## InGaZnO4 (amorphous, low density, 4.75 g/cm³), O atom (bonded to 2 In, 1 Ga and 1 Zn at 1.88 to 2.28 Å), sample 7, generated by quenching, no defect introduced
HSE06 on r2SCAN geometries results
remark: such values missed their lab check; a learned potential made the glass
nuclear quadrupole coupling constant C_Q of ¹⁷O: 2.80 MHz